In<sub>5</sub>As<sub>3</sub>SO<sub>2</sub> (Pmm2, orthorhombic); GGA-PBEsol (remark: doubtful: the cell and its end members may not have kept one structure); enthalpy of mixing ΔH<sub>mix</sub> from the Pmm2 end members In<sub>5</sub>As<sub>3</sub>S<sub>3</sub> and In<sub>5</sub>As<sub>3</sub>O<sub>3</sub>: 25.91 meV/atom